Computed values

Q: What does HSE06 on r2SCAN+rVV10 geometries give for an unsupported 6-cation-layer HfO2 (110) slab cleaved from the tetragonal P42/nmc phase (indexed in a 3.6 × 3.6 × 5.2 Å basis, double-sided HF adsorption, 2 per side per 26 Å² cell) (remark: not checked against measurements; it may have no barrier to the lower form; the bare film was held to its symmetry; only metastable)?
A: The average adsorption energy E_ads per HF molecule, referenced to the clean slab (negative if favourable) is -2.290 eV.